crystal & symmetry & method & result \\
\hline
trigonal Ba$_{2}$CaS$_{3}$ & No. 164 & r2SCAN+rVV10 & bulk over shear modulus 1.72; longitudinal sound speed 4.80 km/s; transverse sound speed 2.75 km/s; mean sound speed 3.05 km/s; Debye temperature 295 K; minimum lattice thermal conductivity 0.61 W/(m K) \\
monoclinic ordered La$_{2}$AsTe$_{0.5}$Se$_{0.5}$ & No. 10 & r2SCAN+rVV10 & width of hyperbolic range 0.00 eV; mean interband ε2 from 800 to 2500 nm 2.7 \\